MgAl2O4 spinel (Fd-3m), Mn on Mg's site by HSE → Mn–O nearest-neighbour bond length for charge +3 1.69 Å, distance of the Mn atom from the lattice site, charge +3 0.01 Å, Mn–O nearest-neighbour bond length for charge +2 1.77 Å, distance of the Mn atom from the lattice site, charge +2 0.01 Å, Mn–O nearest-neighbour bond length for charge +1 1.88 Å, distance of the Mn atom from the lattice site, charge +1 0.02 Å
hydroxylated wurtzite ZnO(0001) with a bridging OH density of 5.6 × 10¹⁴ cm⁻², surface Zn atom (bonded to 3 O, and to O of the adsorbate; 1.4 Å below the adsorbate-free surface's top heavy atom) beside the adsorbed product of the step OH* + EtOH → OEt* + H2O, coverage 0.92 per nm² by HSE06 ΔSCF on r²SCAN+rVV10 geometries (remark: the slab has an unscreened polarization field; the slab's own field lowers the top's lines by roughly 0.2 eV against the substrate's; its calibration, in a metal, may not carry over; the product may have lower forms) → Zn 2p3/2 binding energy (referenced to the vacuum level of the adsorbate-free surface, calibrated to one measured line) 1024.41 eV
β-Ga2O3 (C2/m), S on O's site, charge +1, spin 1/2, on the O site with 3 Ga at a mean 1.91 Å, about C1 symmetry, nucleus: S with 3 Ga at 2.22 to 2.46 Å and 1 O at 2.54 Å, part of the defect and with the most spin by PBEsol on HSE06 geometries (remark: this charge is never the stable one; the isotropic part lacks core polarization) → A_iso(³³S) 58.9 MHz, dipolar part T of the ³³S hyperfine tensor (A∥ = A_iso + 2T) 49.5 MHz
bare α-quartz SiO2(0001), closed by siloxane bridges, band of the antisymmetric C-H stretch of CH3 bonded to Si (6 modes per cell) at the reacting site after the step SiMe3(NMe2) → SiMe3* + NMe2*, 1.4 nm² cell by rev-vdW-DF2 (remark: the product may have lower forms) → average length of the stretching bonds 1.102 Å